ordered Sc$_{0.125}$Al$_{0.875}$N (Cm), Zn interstitial ($\mathrm{Zn_{i}}$), ordered phase of the alloy, optimal growth conditions for incorporation, Zn chemical potential 0 eV relative to its elemental reference; r2SCAN with HSE06 band edges (remark: a lower state may be missing; not converged with the cell's size; not checked against measurements); defect formation energy at the valence band maximum (q = -1) 11.71 eV; defect formation energy at the valence band maximum (q = -2) 16.97 eV
ZnSe (zinc selenide), N interstitial ($\mathrm{N_{i}}$), under the most favourable growth conditions for the dopant, Δμ_N = -1.03 eV relative to the elemental phase; r2SCAN with HSE06 band edges (remark: a lower state may be missing; not checked against measurements); defect formation energy at the valence band maximum (q = +1) 4.08 eV; defect formation energy at the valence band maximum (q = 0) 4.78 eV; defect formation energy at the valence band maximum (q = -1) 6.62 eV; defect formation energy at the valence band maximum (q = -2) 9.49 eV; energy of defect formation with the Fermi level at the gap centre 4.78 eV
ordered Hf$_{0.5}$Zr$_{0.5}$O$_{2}$ (Cmmm), Sb incorporated on the Hf sublattice ($\mathrm{Sb_{Hf}}$), at the chemical-potential limit giving the lowest formation energy, Δμ(Sb) = -0.57 eV, Δμ(Hf) = -7.48 eV (elemental references); r2SCAN with HSE06 band edges (remark: the host itself is unstable; the chemical potentials are unsure; not checked against measurements); defect formation energy at the valence band maximum (q = +1) -2.79 eV; defect formation energy at the valence band maximum (q = 0) 0.95 eV; defect formation energy at the valence band maximum (q = -1) 3.92 eV; energy of defect formation with the Fermi level at the gap centre -0.14 eV
zinc-blende Ge$_{0.5}$Si$_{0.5}$, O interstitial ($\mathrm{O_{i}}$), under the most favourable growth conditions for the dopant, Δμ_O = -4.53 eV relative to the elemental phase; r2SCAN with HSE06 band edges (remark: a lower state may be missing; not checked against measurements); defect formation energy at the valence band maximum (q = 0) 2.55 eV; defect formation energy at the valence band maximum (q = -2) 5.70 eV; energy of defect formation with the Fermi level at the gap centre 2.55 eV
beta-Ga$_{2}$O$_{3}$ (C2/m), Ni incorporated on the Ga sublattice ($\mathrm{Ni_{Ga}}$), Wyckoff 4i, first shell of 6 O, mean neighbour distance 2.00 Å, at the chemical-potential limit most favourable to the defect (Ni: -1.6 eV, Ga: -3.57 eV, zero = pure element); r2SCAN with HSE06 band edges (remark: not checked against measurements); defect formation energy at the valence band maximum (q = +1) -0.57 eV; defect formation energy at the valence band maximum (q = 0) 1.06 eV; defect formation energy at the valence band maximum (q = -1) 3.33 eV; energy of defect formation with the Fermi level at the gap centre 1.06 eV
AlSb (aluminum antimonide), B incorporated on the Al sublattice ($\mathrm{B_{Al}}$), at the chemical-potential limit giving the lowest formation energy, Δμ(B) = 0 eV, Δμ(Al) = -0.48 eV (elemental references); r2SCAN+rVV10 with HSE06 band edges (remark: not checked against measurements); defect formation energy at the valence band maximum (q = 0) 1.61 eV; defect formation energy at the valence band maximum (q = -2) 5.50 eV; energy of defect formation with the Fermi level at the gap centre 1.61 eV
ZrO$_{2}$ (zirconium oxide) (Pca2$_{1}$), Si interstitial ($\mathrm{Si_{i}}$), under the most favourable growth conditions for the dopant, Δμ_Si = -0.07 eV relative to the elemental phase; r2SCAN with HSE06 band edges (remark: a lower state may be missing; an unsure finite-size correction; not checked against measurements); defect formation energy at the valence band maximum (q = +4) -10.28 eV; energy of defect formation with the Fermi level at the gap centre 0.72 eV
2H-MoSe$_{2}$, Ni interstitial ($\mathrm{Ni_{i}}$), under the most favourable growth conditions for the dopant, Δμ_Ni = 0 eV relative to the elemental phase; r2SCAN+rVV10 with HSE06 band edges (remark: a lower state may be missing; not checked against measurements); defect formation energy at the valence band maximum (q = +1) 0.66 eV; defect formation energy at the valence band maximum (q = 0) 0.87 eV; energy of defect formation with the Fermi level at the gap centre 0.87 eV
ceria (CeO2) (Fm-3m), interstitial N, in the growth that favours it most, with chemical potentials relative to the elements of -1.03 eV for N; r2SCAN with HSE06 band edges (remark: a lower state may be missing; not checked against measurements); defect formation energy at the valence band maximum (q = +3) 0.19 eV; defect formation energy at the valence band maximum (q = +2) 1.25 eV; defect formation energy at the valence band maximum (q = +1) 2.88 eV; defect formation energy at the valence band maximum (q = 0) 5.60 eV; defect formation energy at the valence band maximum (q = -1) 7.40 eV; defect formation energy at the valence band maximum (q = -2) 11.84 eV
ordered In$_{0.75}$Al$_{0.25}$As (P-43m), Ti incorporated on the Al sublattice ($\mathrm{Ti_{Al}}$), chemically ordered alloy, growth conditions giving the lowest formation energy, Δμ(Ti) = -1.46 eV, Δμ(Al) = -0.49 eV with respect to elemental Ti and Al; r2SCAN+rVV10 with HSE06 band edges (remark: not checked against measurements); defect formation energy at the valence band maximum (q = +1) 0.75 eV; defect formation energy at the valence band maximum (q = 0) 1.55 eV; defect formation energy at the valence band maximum (q = -1) 2.88 eV; energy of defect formation with the Fermi level at the gap centre 1.27 eV
AlN (aluminum nitride), W interstitial ($\mathrm{W_{i}}$), under the most favourable growth conditions for the dopant, Δμ_W = 0 eV relative to the elemental phase; r2SCAN with HSE06 band edges (remark: a lower state may be missing; an unsure finite-size correction; not checked against measurements); defect formation energy at the valence band maximum (q = +3) 2.73 eV; defect formation energy at the valence band maximum (q = +2) 4.93 eV; energy of defect formation with the Fermi level at the gap centre 10.53 eV
α-Si3N4 (P31c), interstitial Au, in the growth that favours it most, with chemical potentials relative to the elements of 0 eV for Au; r2SCAN with HSE06 band edges (remark: a lower state may be missing; not checked against measurements); defect formation energy at the valence band maximum (q = +1) 1.00 eV; defect formation energy at the valence band maximum (q = 0) 4.56 eV; defect formation energy at the valence band maximum (q = -1) 8.43 eV; defect formation energy at the valence band maximum (q = -2) 14.58 eV; defect formation energy at the valence band maximum (q = -3) 20.34 eV; energy of defect formation with the Fermi level at the gap centre 4.07 eV
α-BeO, In incorporated on the Be sublattice ($\mathrm{In_{Be}}$), at the chemical-potential limit giving the lowest formation energy, Δμ(In) = -0.02 eV, Δμ(Be) = -2.88 eV (elemental references); r2SCAN with HSE06 band edges (remark: not converged with the cell's size; not checked against measurements); defect formation energy at the valence band maximum (q = +1) -0.46 eV; defect formation energy at the valence band maximum (q = 0) 5.99 eV; defect formation energy at the valence band maximum (q = -1) 12.79 eV; defect formation energy at the valence band maximum (q = -2) 22.01 eV; energy of defect formation with the Fermi level at the gap centre 4.32 eV
ordered InAs$_{0.25}$P$_{0.75}$ (P-43m), W interstitial ($\mathrm{W_{i}}$), ordered phase of the alloy, optimal growth conditions for incorporation, W chemical potential -0.17 eV relative to its elemental reference; r2SCAN+rVV10 with HSE06 band edges (remark: a lower state may be missing; the defect may not keep this charge in a larger cell; an unsure finite-size correction; not checked against measurements); defect formation energy at the valence band maximum (q = +5) 3.48 eV
tetragonal PbTiO$_{3}$, C interstitial ($\mathrm{C_{i}}$), under the most favourable growth conditions for the dopant, Δμ_C = 0 eV relative to the elemental phase; r2SCAN with HSE06 band edges (remark: a lower state may be missing; not checked against measurements); defect formation energy at the valence band maximum (q = +4) -3.40 eV; defect formation energy at the valence band maximum (q = +2) 0.63 eV; defect formation energy at the valence band maximum (q = +1) 2.84 eV; defect formation energy at the valence band maximum (q = 0) 4.70 eV; defect formation energy at the valence band maximum (q = -1) 6.84 eV; defect formation energy at the valence band maximum (q = -2) 9.33 eV
ordered Ga$_{0.25}$Al$_{0.75}$P (P-43m), Bi incorporated on the P sublattice ($\mathrm{Bi_{P}}$), chemically ordered alloy, growth conditions giving the lowest formation energy, Δμ(Bi) = 0 eV, Δμ(P) = -1 eV with respect to elemental Bi and P; r2SCAN with HSE06 band edges (remark: not checked against measurements); defect formation energy at the valence band maximum (q = +2) 0.93 eV; defect formation energy at the valence band maximum (q = +1) 0.88 eV; defect formation energy at the valence band maximum (q = 0) 1.19 eV; energy of defect formation with the Fermi level at the gap centre 1.19 eV
rhombohedral Sb$_{2}$Te$_{3}$ (R-3m), Ti incorporated on the Sb sublattice ($\mathrm{Ti_{Sb}}$), at the chemical-potential limit giving the lowest formation energy, Δμ(Ti) = -2.06 eV, Δμ(Sb) = 0 eV (elemental references); r2SCAN+rVV10 with HSE06 band edges (remark: an unsure finite-size correction; the defect may not keep this charge in a larger cell; not checked against measurements); defect formation energy at the valence band maximum (q = -1) 1.08 eV
HfO2 (Pca21), C on O's site, on the 4a site with 4 Hf + 3 O neighbours at a mean 2.33 Å, in the growth that favours it most, with chemical potentials relative to the elements of 0 eV for C and -4.59 eV for O; r2SCAN with HSE06 band edges (remark: an unsure finite-size correction; not checked against measurements); defect formation energy at the valence band maximum (q = +6) -10.46 eV; defect formation energy at the valence band maximum (q = +5) -7.82 eV
rutile MgF$_{2}$, Sn incorporated on the Mg sublattice ($\mathrm{Sn_{Mg}}$), at the chemical-potential limit giving the lowest formation energy, Δμ(Sn) = 0 eV, Δμ(Mg) = -4.31 eV (elemental references); r2SCAN with HSE06 band edges (remark: an unsure finite-size correction; not checked against measurements); defect formation energy at the valence band maximum (q = +2) -6.99 eV
3C-SiC, P interstitial ($\mathrm{P_{i}}$), using elemental reference phases for the atomic chemical potentials; HSE06 (remark: a lower state may be missing; the guest may have taken a host atom's site; not checked against measurements); defect formation energy at the valence band maximum (q = +3) 4.83 eV
MgO (magnesium oxide), P interstitial ($\mathrm{P_{i}}$), under the most favourable growth conditions for the dopant, Δμ_P = 0 eV relative to the elemental phase; r2SCAN with HSE06 band edges (remark: a lower state may be missing; the guest may have taken a host atom's site; not checked against measurements); defect formation energy at the valence band maximum (q = -3) 26.33 eV
alpha-As$_{2}$Se$_{3}$, Mo incorporated on the As sublattice ($\mathrm{Mo_{As}}$), 4e site, 3 × Se at avg. 2.43 Å, most favorable growth limit for this defect, Δμ(Mo) = -1.8 eV, Δμ(As) = 0 eV vs. the elements; r2SCAN+rVV10 with HSE06 band edges (remark: a lower state may be missing; the defect may not keep this charge in a larger cell; not checked against measurements); defect formation energy at the valence band maximum (q = +3) 1.89 eV
rhombohedral YOF (R-3m), P on F's site, with the pure elements as reservoirs; HSE06 (remark: an unsure finite-size correction; not checked against measurements); defect formation energy at the valence band maximum (q = +6) -8.67 eV
InAs (indium arsenide), Re incorporated on the In sublattice ($\mathrm{Re_{In}}$), at the chemical-potential limit giving the lowest formation energy, Δμ(Re) = 0 eV, Δμ(In) = -0.55 eV (elemental references); r2SCAN+rVV10 with HSE06 band edges (remark: not checked against measurements); defect formation energy at the valence band maximum (q = +2) 2.12 eV; defect formation energy at the valence band maximum (q = +1) 2.25 eV; defect formation energy at the valence band maximum (q = 0) 2.65 eV; defect formation energy at the valence band maximum (q = -1) 3.71 eV; energy of defect formation with the Fermi level at the gap centre 2.46 eV